First-principles data

| crystal | space group | system | functional | remark | result |
|---|---|---|---|---|---|
| bare α-Al2O3(0001) | - | Sn atom (bonded to 3 Cl, and to 2 O of the surface) of intact adsorbed SnCl4, coverage 0.73 per nm² | r²SCAN on r²SCAN+rVV10 geometries | partly dissociated, with a bond stretched by over 18%; at best metastable, as a reacted form is lower | ground-state q_Bader(Sn) 2.21 e |
| NiSi2 (nickel disilicide) | Fm-3m | Sn diffusing interstitially | r2SCAN | - | q_Bader(Sn) at the transition state 0.43 e; magnetic moment of Sn at the transition state 0 μB; relaxation volume at the saddle point 38.0 Å^3; d_min(Sn-Ni) at the TS 2.34 Å; d_min(Sn-Si) at the TS 2.50 Å |
| GaAs (gallium arsenide) | - | V_As-Sn_Ga associate, charge 0, atom: Sn with 3 As at 2.68 to 2.72 Å, part of the defect | r2SCAN | the vacancy's electrons may be shared out unevenly | Sn Bader charge q (ground state) 0.53 e |
| monoclinic hafnia | P2_1/c | Sr_Hf-Sn_Hf associate, charge -2, atom: Sn with 6 O at 1.95 to 2.15 Å, part of the defect | r2SCAN | - | Sn Bader charge q (ground state) 2.54 e |
| alpha-quartz silica | P3_221 | Na_i-Sn_Si associate, charge +1, atom: Sn with 4 O at 1.91 to 1.94 Å, part of the defect | r2SCAN | - | Sn Bader charge q (ground state) 2.54 e |
| excess Sn atom in non-crystalline Ni50Ta50 | - | geometry-optimized from the largest cavities, site average | r2SCAN | a learned potential made the glass | Bader effective charge of Sn at the easiest hop's saddle, positive for electron loss -0.09 e; VB(Sn) at the TS of the lowest-Ea hop 19.1 Å^3; local moment on the Sn atom at the top of the lowest migration barrier 0 μB; nearest-neighbour distance of Sn at the saddle point of the lowest-barrier hop 2.42 Å |
| Ti2AlN | P6_3/mmc | point defect Sn_Al | r2SCAN | - | partial charge on tin from Bader analysis -1.41 e; μ(Sn) 0 μB; trace of the relaxation volume tensor 3.9 Å^3; nearest Sn–Ti separation 2.84 Å; nearest Sn–Al separation 3.06 Å |